Calculated properties

At the r2SCAN+rVV10 level, the etch step (*N)2(*NH)HfF + HF(g) → (*N)2HfF2···*NH2 (HF adding across the Hf-N back bond (to *NH); Hf in place of the reacting Si atom; the site also has a dative bond to *NH) on β-Si3N4(0001) surface with 6.0 NH2 groups and 6.0 NH groups per nm² (1.50 nm² slab model) (remark: so low a frequency is only rough) shows a lower limit for the imaginary reaction-coordinate frequency of the activated complex of 130 cm⁻¹.
At the HSE06 ΔSCF on r2SCAN+rVV10 geometries level, a C atom (bonded to 2 C and F) of intact adsorbed hexafluorobutadiene on hydroxylated monoclinic HfO2(-111), with 2.3 terminal OH and 2.3 bridging OH per nm² (coverage 0.76 per nm²) (remark: not checked against measurements; a bond of the surface opens) shows a core-level C 1s binding-energy shift (relative to C bonded to 2 C and F in gaseous C4F6) of -1.90 eV.
At the RPBE//rev-vdW-DF2 level, the reaction CH3NCNCH2* → CH3NCN* + CH2* on Si-terminated CoSi2(111) (remark: not checked against measurements) shows a reaction energy with each species adsorbed separately of -0.14 eV.
According to ωB97M-V//ωB97X-D3(BJ), dissociative ionization of gas-phase SbBr2(NH2) by electron impact to give SbBr(NH2)⁺ + Br + 2e⁻ (remark: not checked against measurements) has a thermodynamic energy threshold E_thr at 0 K of 10.06 eV.
According to PBE0-D3(BJ)//ωB97X-D3(BJ), the gas-phase ion-pair formation e⁻ + HOCl → ClO⁺ + H⁻ + e⁻ (remark: not checked against measurements) has a thermodynamic energy threshold E_thr at 0 K of 14.01 eV.
According to rev-vdW-DF2, the loss of the (CH3)3CN ligand from Ta((CH3)3CN)* to give Ta* + (CH3)3CN* on the Al termination of Al3Ta(110) (remark: this method puts whole depositions too far uphill) has a reaction energy with each species adsorbed separately of 0.73 eV.
At the CCSD(T)//PBE0-D3(BJ) level, the gas-phase reaction Rh(EtCp)(CO)2 + NH3 → Rh(NH2)(CO)2 + EtCpH (remark: not checked against measurements; the saddle lies below the separated products; the barrier from the reactants' complex may be much higher) shows a one-step barrier height in enthalpy at 298 K with respect to the free reactants of 129.8 kJ/mol.
According to r2SCAN on r2SCAN+rVV10 geometries, a C atom (in a molecule with no bond to the surface; bonded to 2 C and Si) of intact adsorbed SiPh(OMe)3 on amorphous SiO2 surface with Si-CH3 species at an areal density of 4.1 nm⁻² (coverage = 0.69/nm2) (remark: one small patch, and a learned potential made the glass) has an initial-state Bader charge of C (no core hole) of -0.66 e, a Bader charge on core-ionised C, counting the hole's positive charge of -1.50 e and a Bader electrons gained by the adsorbate upon core-hole creation (overestimates the charge transfer) of 0.06.
At the ωB97M-V//ωB97X-D3(BJ) level, the complex of IrCl(CO)3 with SiH2ClCH2CHCH2 formed when Ir(CH2CHCH2)(CO)3 and SiH2Cl2 exchange ligands in the gas phase (multiplicity = 1) (remark: not checked against measurements) shows a H(298 K) − ΣH(free reactants, 298 K) of -19.2 kJ/mol.
According to optB88-vdW//r2SCAN+rVV10, the reaction Hf(NEtMe)4 → Hf(NEtMe)3* + NEtMe* (Hf(NEtMe)4 = tetrakis(ethylmethylamido)hafnium) on amorphous WO3 with 4.1 × 10¹⁴ OH/cm² (model of W native oxide) (slab cell with a surface area of 1.46 nm²) (remark: not checked against measurements; one patch of a glass that a learned potential made) has a ΔE, separated reactants → adsorbed products, annealed surface of -2.52 eV.
At the ωB97M-V//ωB97X-D3(BJ) level, the gas-phase dissociation InMe2(dmae)⁻ (rearranged) → InMe(dmae)⁻ + CH3 (dmae: 2-dimethylaminoethoxo) (remark: not checked against measurements; the ion is at best metastable; a dipole-bound anion wouldn't show in this basis) shows a ΔE_diss(0 K) of 1.34 eV.
At the HSE06 (partly with r2SCAN force constants) + 3- and 4-phonon and isotope scattering level, zinc-blende BP (F-43m) (remark: not checked against measurements) shows an average scattering rate τ⁻¹ of 1.5 THz phonons at 300 K of 1.9 ns⁻¹, an average scattering rate τ⁻¹ of 2 THz phonons at 300 K of 3.5 ns⁻¹, an average scattering rate τ⁻¹ of 3 THz phonons at 300 K of 6.2 ns⁻¹, an average scattering rate τ⁻¹ of 4 THz phonons at 300 K of 6.4 ns⁻¹, an average scattering rate τ⁻¹ of 6 THz phonons at 300 K of 12 ns⁻¹ and an average scattering rate τ⁻¹ of 8 THz phonons at 300 K of 32 ns⁻¹.
At the LAK on r2SCAN geometries level, an In atom (neighbours O at 2.06, 2.09, 2.15, 2.17 and 2.19 Å; nearest metal Zn at 2.98 Å; 2.52 Å from the defect) at interstitial H (charge +1; as a hydroxyl; nearest metals In at 2.5 Å, In at 2.7 Å, In at 2.7 Å, Zn at 2.8 Å and Zn at 3.0 Å) in amorphous In-Ga-Zn-O (In:Ga:Zn = 5:1:6) (remark: such values missed their lab check, which had only other elements; a learned potential made the glass) shows a C_Q(¹¹⁵In) of 276 MHz and an asymmetry parameter of the nuclear quadrupole interaction of 0.28.
At the transition-state theory on r2SCAN+rVV10 level, one adsorbed Ru atom on a (111)-oriented Ir substrate compressed by 3% along both in-plane directions (remark: not checked against measurements) shows a jump rate per path along the easiest diffusion direction at 25 °C of 2.3e+09 s⁻¹, a jump rate per path along the easiest diffusion direction at 100 °C of 8.8e+09 s⁻¹ and a jump rate per path along the easiest diffusion direction at 250 °C of 4.2e+10 s⁻¹.
According to scalar-relativistic ωB97M-V, an isolated pair of neutral Cr and Pb atoms (lowest electronic state found, head-on collision, by centre-of-mass energy) (remark: not checked against measurements; lacks spin-orbit coupling, which matters here) has a r_min at 1 eV of 2.106 Å, a r_min at 3 eV of 1.954 Å, a r_min at 10 eV of 1.714 Å, a r_min at 30 eV of 1.459 Å and a r_min at 100 eV of 1.162 Å.
At the ωB97M-V//ωB97X-D3(BJ) level, gaseous ZrCl3(C2H4) (name: trichloro(ethylene)zirconium) (remark: not checked against measurements) shows an EA_adiab of 2.53 eV.
At the DFT-r2SCAN level, an O atom (bonded to 1 In, 1 Ga and 2 Zn; 3.81 Å from the defect) at interstitial H (charge -1; as a hydroxyl; nearest metals Zn at 2.5 Å, Ga at 2.6 Å, Ga at 2.6 Å, Zn at 2.7 Å and In at 3.0 Å) in amorphous InGaZnO4 (remark: such values missed their lab check; a learned potential made the glass; it may ionize in a larger cell; metals trap two of the electrons, and in HSE06 such forms are almost never as stable as charge +1; includes a lasting rearrangement of the glass) shows a nuclear quadrupole coupling constant C_Q of ¹⁷O of 2.61 MHz and an asymmetry parameter of the nuclear quadrupole interaction of 0.60.
According to a collision-limit estimate on PBE0-D3(BJ) with Lindemann falloff, the gas-phase reaction CH3CH2CH2CH3 → 2 C2H5 (remark: not checked against measurements) has a log10(k_max / s⁻¹) at 300 °C in 100 Pa N2, with k_max an upper bound on the rate constant of -11.4.
According to r2SCAN+rVV10, the reaction PH3(g) → PH2* + H* (dissociative adsorption; PH2 goes to the Ge rest atom and H to the Ge adatom) at an adatom and the nearest rest atom (bare Ge and bare Ge) on adatom-reconstructed clean Ge(111)-2×2 (lateral cell area of 1.66 nm²) has a zero-point energy correction to the activation energy from the adsorbed state of -0.12 eV, a ZPE(TS) − ZPE(separated reactants) of -0.04 eV, a zero-point energy correction to the adsorption energy before reaction of 0.08 eV and a zero-point vibrational energy (ZPVE) correction to the reaction energy of the product relative to the separated reactants of 0.03 eV.
At the B2GP-PLYP-D3(BJ)//ωB97X-D3(BJ) level, gaseous ZnCl(NEtMe) (name: chloro(ethylmethylamido)zinc) (remark: not checked against measurements) shows a vertical ionisation energy (VIE) of 8.00 eV, an AIE of 7.81 eV, an EA_adiab of 0.48 eV and a vertical detachment energy of the anion of 1.81 eV.
According to RPBE//rev-vdW-DF2, the surface reaction MoO2(CH3)Cl_ads → MoO2Cl_ads + CH3_ads over Mo(321) (remark: this method puts whole depositions too far uphill) has a reaction energy with each species adsorbed separately of -0.79 eV.
According to DFT-r2SCAN, an O atom (bonded to 3 In; 3.16 Å from the defect) at an O vacancy holding one H (charge +1; as H on metal; the missing O was bonded to 2 In and 1 Ga; nearest metals Ga at 1.6 Å, In at 2.2 Å, In at 2.6 Å, In at 3.2 Å and In at 3.6 Å) in amorphous In-Ga-Zn-O (In:Ga:Zn = 3:1:1) (remark: not checked against measurements; a learned potential made the glass; without the cell's charged background, about 0.2 eV higher per unit of positive charge; with the core hole its sign may differ) has an O 1s XPS binding energy shift (initial-state approximation) referenced to the mean of all O sites in the defect-free film of 0.25 eV and an initial-state ΔBE(O 1s) vs. the same atom without the defect of 0.27 eV.
At the r2SCAN+rVV10 level, SiCl3 adsorbate on the clean (111) surface of copper (molecular adsorption, coverage 1.14 nm⁻²) shows a shortest Cl(adsorbate)-Cu(surface) bond length of 2.70 Å, a shortest Si(adsorbate)-Cu(surface) bond length of 2.24 Å and a maximum adsorption-induced Si–Cl bond length change of 0.082 Å.
According to harmonic transition-state theory on rev-vdW-DF2, the reaction Al(N(CH3)2)(Cp)* → Al(N(CH3)2)* + (Cp)* on Al/Ir-terminated IrAl(110) (remark: this method missed its lab check on barriers) has a decadic logarithm of the forward rate coefficient in s⁻¹ at 200 °C of 9.3, a decadic logarithm of the forward rate coefficient in s⁻¹ at 300 °C of 10.1, a decadic logarithm of the forward rate coefficient in s⁻¹ at 400 °C of 10.7 and a log10 of the backward rate constant in site⁻¹ s⁻¹ at 300 °C and unit coverages of 9.7.
According to r2SCAN+rVV10, the etch step (*C)3SiH + I(g) → (*C)3Si• + HI(g) (I• taking H) on H-terminated 4H-SiC(0001) (one H per surface Si atom) (0.98 nm² slab model) (remark: on the hexagonally stacked one of this polytype's two terraces) has an outward surface dipole change per cell from before to after the step, with any gas-phase product removed of -0.01 e Å.
According to optB88-vdW//r2SCAN+rVV10, the reaction Hf(MeCp)2Me(OMe) → Hf(MeCp)2(OMe)* + Me* (Hf(MeCp)2Me(OMe) = methoxo(methyl)bis(methylcyclopentadienyl)hafnium) at a full inhibitor layer of (dimethylamino)trimethylsilane (bound by SiMe3(NMe2) → SiC5H14N* + ½ H2; 2.0 per nm²), less one molecule per cell, on bare W(110) surface (slab cell with a surface area of 1.48 nm²) (remark: not checked against measurements; from a constrained structure, not a true saddle) has an E_TS − E(separated reactants) of -1.28 eV, an activation barrier from the adsorbed state of 0.34 eV and a ΔE_TS, inhibited minus uninhibited surface, each at its best site of 1.13 eV.
At the r2SCAN+rVV10//rev-vdW-DF2 level, COOH(ads) → CO(ads) + OH(ads) on NiSi(010) (Ni–Si termination, axis order b < a < c) (remark: not checked against measurements) shows a reaction energy with each species adsorbed separately of -0.67 eV.
At the HSE06 ΔSCF on r2SCAN+rVV10 geometries level, a surface As atom (bonded to H and 3 Ga; 0.4 Å below the adsorbate-free surface's top heavy atom) beside reacted HCl (split into Cl (on Ga) and H (on As)) on clean (110)-oriented GaAs surface (coverage = 0.74/nm2) (remark: its lab check passed, but had no case like this; other products may be lower) shows an arsenic 3d5/2 core-electron binding energy shift (ΔCEBE) from the same level in the substrate of 0.83 eV.
At the LAK + Landauer transport level, the CsCl-type RuAl(110) / about 10 Å of melt-quenched Ta2N / CsCl-type RuAl(110) junction (the lowest in energy of 3 small samples, listed from the bottom up, close-packed rows parallel) (remark: the same calculation in r2SCAN missed its lab check on sharp joins of pure metals; a learned potential made the glass; the film has at least partly crystallized) shows a resistance-area product of 4.82 fΩ m², a mean electron reflection probability of 86.7 % and a conductance per area from the Landauer formula of 0.1798 ×10¹⁵ S/m².
According to PBE0-D3(BJ)//ωB97X-D3(BJ), gaseous RuMeCl2⁻ (triplet, anion of: dichloro(methyl)ruthenium) has an electronic energy of the quintet relative to the triplet of 0.43 eV.
According to DFT-PBEsol, migration of the Mn_Rh–V_Rh pair in face-centered cubic Rh (path: the lowest for long-range travel) (remark: a rival form or path lies close; this method missed its lab check) has a ΔP_min, lowest principal value of the transition-state elastic dipole tensor less the orientational average of the ground-state one (P > 0 for expansion) of -0.4 eV, an intermediate principal component of the activation elastic dipole, saddle point minus orientation-averaged ground state (positive if it expands the crystal) of 0.1 eV and a largest principal value of the saddle-point elastic dipole tensor relative to the orientationally averaged ground-state dipole tensor (positive for lattice expansion) of 10.8 eV.
At the ωB97M-V/SMD//B3LYP-D4 level, the Si-H cleavage reaction between F⁻(aq) and the Si(GeH3)2(SiH3)-H cluster model of SiGe (extra explicit waters: 3, etchant: 1 M, mechanism: associative) (remark: this method missed its lab check) shows a maximum Gibbs energy rise from the reactants or any minimum to a later transition state at 25 °C of 130.0 kJ/mol, a base-10 logarithm of the per-bond Eyring rate in s⁻¹ at 25 °C and an etchant concentration of 1 mol L⁻¹ of -10.0 and a log10 of the bimolecular Eyring rate constant per bond (L mol⁻¹ s⁻¹, 25 °C, dilute limit) of -10.0.